Simulation summary

Calculations on a neutral missing cadmium atom (v_{Cd}) (next to 4 S) in Cd3Zn2S3Te2 (space group I-4m2) (relative to the pure elements, supercell of 30 atoms) with r2SCAN+rVV10 yield a formation energy of 3.7 eV.
Calculations on neutral antisite indium on the phosphorus sublattice (In_{P}) (site 1 of 2) in In3PSb2 (space group P3m1) (relative to the pure elements, supercell of 36 atoms) with MS0 (remark: doubtful: it includes the strain energy of another functional's geometry) yield a formation energy of 1.5 eV.
With r2SCAN+D3(BJ)-ATM, we obtain for a neutral missing selenium atom (v_{Se}) (next to 3 Bi) in In2Bi2Se5 (space group P-3m1) (relative to the pure elements, supercell of 36 atoms) a formation energy of 1.6 eV.
With r2SCAN+rVV10, we obtain for neutral antisite antimony on the nickel sublattice (Sb_{Ni}) in InNiSb (space group F-43m) (relative to the pure elements, supercell of 24 atoms) (remark: doubtful) a formation energy of 3.5 eV.
With AM05, we obtain for neutral antisite selenium on the bismuth sublattice (Se_{Bi}) (site 1 of 2) in Pb7Bi4Se13 (space group P-1) (relative to the pure elements, supercell of 48 atoms) (remark: doubtful: it includes the strain energy of another functional's geometry) a formation energy of 1.9 eV.
With r2SCAN, we obtain for a neutral missing strontium atom (v_{Sr}) in SrYPt2Ga2 (space group C2/m) (relative to the pure elements, supercell of 24 atoms) a formation energy of 3.5 eV.
Calculations on neutral antisite cadmium on the lead sublattice (Cd_{Pb}) in Zr5CdPb3 (space group P63/mcm) (relative to the pure elements, supercell of 36 atoms) with PET-OMat-S (machine-learned potential) yield a formation energy of 0.7 eV.
Calculations on neutral antisite mercury on the silver sublattice (Hg_{Ag}) in AgHg2I5 (space group P1) (relative to the pure elements, supercell of 32 atoms) with HSE06 (remark: doubtful: it includes the strain energy of another functional's geometry) yield a formation energy of 1.3 eV.
With r2SCAN, we obtain for a neutral Ni vacancy (site 8 of 8) in Ni31Si12 (space group P321) (43-atom cell, Si-rich) a formation energy of 0.3 eV.
Calculations on a neutral missing scandium atom (v_{Sc}) (6-fold site) in Sc8ZrN6 (space group R-3) (relative to the pure elements, supercell of 30 atoms) with PBEsol yield a formation energy of 4.7 eV.
Calculations on a neutral missing germanium atom (v_{Ge}) in BaMg4Ge2Si (space group P4/mmm) (relative to the pure elements, supercell of 32 atoms) with r2SCAN yield a formation energy of 2.0 eV.
Calculations on neutral antisite tin on the silicon sublattice (Sn_{Si}) (site 3 of 6) in Si3Ge2Sn (space group Pm) (relative to the pure elements, supercell of 24 atoms) with r2SCAN+SOC (remark: doubtful: it includes the strain energy of another functional's geometry) yield a formation energy of 0.3 eV.
Calculations on a neutral missing sulfur atom (v_{S}) (site 1 of 3) in Zr2S3Te (space group C2/m) (relative to the pure elements, supercell of 36 atoms) with PET-OMat-S+D3(BJ) (machine-learned potential) yield a formation energy of 3.4 eV.
With LDA, we obtain for a neutral P vacancy (site 3 of 3) in GaAl5P3As3 (space group Pmm2) (24-atom cell, from the pure elements) (remark: doubtful: it includes the strain energy of another functional's geometry) a formation energy of 3.5 eV.
Calculations on a neutral V vacancy (site 4 of 7) in V13Pd3 (space group Amm2) (32-atom cell, V-rich) with PBEsol yield a formation energy of 2.9 eV.
With rVV10, we obtain for neutral antisite sulfur on the molybdenum sublattice (S_{Mo}) in WTiMo2S8 (space group Imm2) (relative to the pure elements, supercell of 24 atoms) a formation energy of 5.4 eV.
With PBEsol, we obtain for a neutral missing tungsten atom (v_{W}) (site 1 of 3) in TaNb2W3C3 (space group P3m1) (relative to the pure elements, supercell of 36 atoms) a formation energy of 3.9 eV.
With r2SCAN, we obtain for a neutral missing oxygen atom (v_{O}) (next to 2 Hf and 1 Nb) in HfNbO4 (space group P-421m) (relative to the pure elements, supercell of 24 atoms) (remark: doubtful) a formation energy of 6.3 eV.
With PBEsol, we obtain for a neutral native yttrium interstitial (Y_{i}) in Y6ZnGeN8 (space group P-42m) (relative to the pure elements, supercell of 32 atoms) (remark: doubtful) a formation energy of -1.5 eV.
Calculations on a neutral missing chromium atom (v_{Cr}) in CrTi3C2N2 (space group P4mm) (relative to the pure elements, supercell of 32 atoms) with HSE06 (remark: doubtful: it includes the strain energy of another functional's geometry) yield a formation energy of 3.1 eV.
With r2SCAN+rVV10, we obtain for a neutral At-on-Br antisite in GeBrAt (space group P3m1) (27-atom cell, from the pure elements) a formation energy of 0.6 eV.
With r2SCAN, we obtain for a neutral O vacancy (site 3 of 4) in CaPbTi2O6 (space group Amm2) (30-atom cell, from the pure elements) a formation energy of 5.6 eV.
With r2SCAN+rVV10, we obtain for a neutral Sb-on-P antisite in GaAl2PSb2 (space group Cm) (30-atom cell, from the pure elements) (remark: doubtful: it includes the strain energy of another functional's geometry) a formation energy of 0.7 eV.
With BEEF-vdW, we obtain for neutral antisite indium on the selenium sublattice (In_{Se}) in CdIn2SeTe3 (space group P1) (relative to the pure elements, supercell of 35 atoms) (remark: doubtful: it includes the strain energy of another functional's geometry) a formation energy of 2.3 eV.